DFT results

At the PBE+U level, Na5NiO4 in Pmn21 shows a magnetic moment of 0.00 μB per atom.
According to DFT (LDA), Heusler MnNi2Ge in Fm-3m has a magnetic moment of 0.92 μB per atom.
According to DFT (LDA), manganese disilicide in I4/mmm has a magnetic moment of 0.28 μB per atom.
According to revPBE, Co3PdPt3 in R3 (lattice fixed to that of Co3PdNi3) has a magnetic moment of 0.93 μB per atom.
According to RPBE, La2NiTiO6 in P4/mmm (remark: doubtful) has a magnetic moment of 0.06 μB per atom.
At the PBE+U level, Gd3AlO6 in Cmc21 shows a magnetic moment of 2.10 μB per atom.
At the DFT (LDA) level, TiMnGa2 in Cmmm (biaxial ε∥ = +1.5%, (001) plane) shows a magnetic moment of 0.53 μB per atom.
According to DFT (LDA), AuNi4In3 in P-6m2 has a magnetic moment of 0.20 μB per atom.
At the DFT-PBE level, A15 vanadium-gallium (biaxially strained by +2% in the (001) plane, cell otherwise fixed) (remark: doubtful) shows a magnetic moment of 0.10 μB per atom.
At the DFT-PBEsol level, Co2PtCuAl2 in P-4m2 shows a magnetic moment of 0.47 μB per atom.
According to revPBE, CoPtAgAl in F-43m (on the lattice of RuPtAgAl) has a magnetic moment of 0.35 μB per atom.
According to DFT (r2SCAN), RuCrO4 in Pc has a magnetic moment of 0.00 μB per atom.
At the PBE+U level, RbCrTe2O8 in P321 shows a magnetic moment of 0.00 μB per atom.
According to DFT-PBE, Ni3Fe in C2/m (+0.5% biaxial strain in the (001) plane) has a magnetic moment of 1.15 μB per atom. When unstrained Fe0.25Ni0.75 (Pm-3m) is measured, the saturation moment per atom is 1.22 μB (single crystal, 300 K, atomically ordered, volume magnetization).
At the DFT (LDA) level, IrCo in R-3m (+3.6% strain along the [11-20] axis, no transverse cell relaxation) shows a magnetic moment of 0.00 μB per atom.
At the DFT-PBEsol level, RbV2O5 in Pmmn shows a magnetic moment of 0.12 μB per atom.
According to TPSS, MoCd6 in Fm-3m has a magnetic moment of 0.03 μB per atom.
At the PBE+U level, BiMn2NiO6 in Cmcm shows a magnetic moment of 0.50 μB per atom.
According to DFT-PBE, Sr3Ru2SnO9 in P4/mmm (biaxially strained by +2% in the (110) plane, cell otherwise fixed) has a magnetic moment of 0.28 μB per atom.
According to DFT (r2SCAN), La4Al3FeO12 in Im-3m (biaxial ε∥ = -1.2%, (001) plane) has a magnetic moment of 0.05 μB per atom.
According to PBE+U, Zn2MnFe3O8 in C2/m has a magnetic moment of 0.07 μB per atom.
According to DFT-PBE, Ag2CoSn in Pm has a magnetic moment of 0.36 μB per atom.
At the TPSS level, manganese monoxide in R-3m (biaxial ε∥ = -3%, (0001) plane) shows a magnetic moment of 0.00 μB per atom.
At the MS2 level, Pb2TiNbO6 in P4/mmm shows a magnetic moment of 0.07 μB per atom.